{"compound": "LuAsO4", "space_group": "P4/nbm", "method": "DFT-PBEsol", "calculated smallest direct gap [eV]": 3.002}
{"compound": "CoTi", "space_group": "Pm3̄m, no. 221", "system": "uniaxial strain ε = -3.6% along [111]", "method": "BEEF-vdW", "energy relative to the unstrained cell [meV/atom]": 11.10, "uniaxial stress, positive in tension [GPa]": -7.323}
{"compound": "Hf₂La₄O", "space_group": "I4/mmm, no. 139", "method": "vdW-DF", "remark": "doubtful: it includes the strain energy of another functional's geometry", "energy of formation [eV/atom]": -0.36}
{"compound": "CoPt₃", "space_group": "Pm3̄m, no. 221", "system": "biaxial ε∥ = +1%, (110) plane", "observed": "unstrained CoPt3 (L1_2 ordered, Pm-3m): ordered moment = 1.64 μB (for Co, bulk, chemically ordered, polarized neutron scattering)", "method": "DFT-r2SCAN", "remark": "doubtful: the run may have ended in a false, metastable or unconverged electronic or spin state", "density of states within about 0.2 eV of the Fermi level [states/eV per atom]": 1.381, "mean Fermi velocity [10⁵ m/s]": 3.120, "spin polarisation near the Fermi level [%]": -55.63, "largest spin moment on one atom [μB]": 2.265, "energy relative to the unstrained cell [meV/atom]": 6.096}
{"compound": "HgCdSTe", "space_group": "R3m", "method": "Stillinger-Weber (force field)", "remark": "without LO-TO splitting", "top optical phonon [cm-1]": 328}
{"compound": "Co₄Rh", "space_group": "I4/m, no. 87", "system": "at 4 GPa", "method": "DFT (LDA)", "density of states within about 0.2 eV of the Fermi level [states/eV per atom]": 1.797, "spin polarisation near the Fermi level [%]": -4.87, "largest spin moment on one atom [μB]": 1.440}
{"compound": "Ba₂S₅SnSr₂", "space_group": "P1, no. 1", "system": "P1 ordering, 56% unlike pairs", "method": "WC", "remark": "doubtful: it includes the strain energy of another functional's geometry", "energy of formation [eV/atom]": -1.82}
{"compound": "CrCu₂Se₄", "space_group": "Ama2, no. 40", "method": "PBEsol+DMFT", "largest lasting moment of a d shell in the paramagnet [μB]": 1.116, "largest instantaneous moment of a d shell [μB]": 2.249, "mass enhancement of the quasiparticles": 2.264}
{"compound": "Au2InSn", "space_group": "Pmmn", "system": "started as Pmmn", "method": "DFT-PBEsol", "energy of formation [eV/atom]": -0.23}
{"compound": "Ag₂Se₃", "space_group": "R3̄m, no. 166", "method": "r²SCAN+D3(BJ)-ATM+SOC", "volume [Å³/atom]": 20.5}
{"compound": "AsSiZr₃", "space_group": "Cmcm, no. 63", "method": "DFT-PBEsol", "lowest optical phonon at the zone centre (negative if imaginary) [cm⁻¹]": 75.75}
{"compound": "Bi₂CdZn₂", "space_group": "P3̄m1, no. 164", "method": "DFT-HSE06", "density of states within about 0.2 eV of the Fermi level [states/eV per atom]": 0.238}
{"compound": "AuNi₂Zn", "space_group": "I4/mmm, no. 139", "system": "biaxial ε∥ = -0.75%, (001) plane", "method": "DFT-r2SCAN", "lattice constant a [Å]": 3.808, "lattice constant c [Å]": 7.081, "density [g/cm³]": 12.28, "mean distance to the nearest neighbour [Å]": 2.600, "shortest distance from Zn to its first shell of neighbours [Å]": 2.600, "longest distance from Zn to its first shell of neighbours [Å]": 2.693}
{"compound": "AgAu₃Cd₁₀Mg₂", "space_group": "Cm, no. 8", "method": "DFT-PBEsol", "energy of formation [eV/atom]": -0.15}
{"compound": "Al₂F₈Hf", "space_group": "C2/m, no. 12", "system": "(010)-plane biaxial strain: +2%, cell clamped out of plane", "method": "TM", "remark": "doubtful", "mean electron mass [m_e]": 5.31}
{"compound": "H₄IInNa₂O₄", "space_group": "P4/nmm, no. 129", "method": "DFT-r2SCAN", "mean electron mass [m_e]": 0.40}
{"compound": "CsF₂I", "space_group": "P6₃/mmc, no. 194", "method": "DFT-HSE06", "calculated band gap [eV]": 3.91}
{"compound": "As₂CuO₆", "space_group": "P1̄, no. 2", "system": "uniaxial strain ε = -2.4% along [010]", "method": "LMBJ", "largest spin moment on one atom [μB]": 0.812}
{"compound": "BaGa2Se2Te2", "space_group": "Cccm", "method": "DFT-HSE06", "volume [Å³/atom]": 33.1}
{"compound": "MgCd2Zn3Te6", "space_group": "Pmm2", "method": "DFT (LDA)", "remark": "doubtful: it includes the strain energy of another functional's geometry", "energy of formation [eV/atom]": -0.41}
{"compound": "Nb₂S₁₀Sn₃", "space_group": "C2/m, no. 12", "system": "+4.5% [010]/[100] shear strain", "method": "PBE0", "calculated smallest direct gap [eV]": 1.511}
{"compound": "Mg₂Pb₂Se₅Sn", "space_group": "I4/mmm, no. 139", "method": "DFT-r2SCAN", "hole mass (harmonic mean over directions) [m_e]": 0.121}
{"compound": "C₄H₉NO₂Se", "space_group": "P1̄, no. 2", "system": "uniaxial ε_[010] = +1%, ε⊥ = 0", "method": "r²SCAN+D3(BJ)", "remark": "doubtful", "hole mass (harmonic mean over directions) [m_e]": 2.699}
{"compound": "Zr8C4N", "space_group": "P-4m2", "method": "SevenNet-l3i5 (machine-learned potential)", "shear modulus (Hill average) [GPa]": 84.64, "Young's modulus (Hill average) [GPa]": 217.2, "elastic constant C11 [GPa]": 349.8, "elastic constant C12 [GPa]": 90.02, "elastic constant C13 [GPa]": 93.87, "elastic constant C33 [GPa]": 257.9}